Computed values

Compound  Space group  System  Method  Result
lanthanum yttrium oxide(001) surface  C2/m, no. 12  17.2 Å thick film  LDA  ⟨dNN⟩ 2.250 Å; film thickness measured between the outermost atomic centers 16.02 Å; shortest nearest-neighbor distance 2.196 Å
Au2P3  C2/m  -  HSE06  computed gap between the highest occupied and lowest unoccupied levels 0.089 eV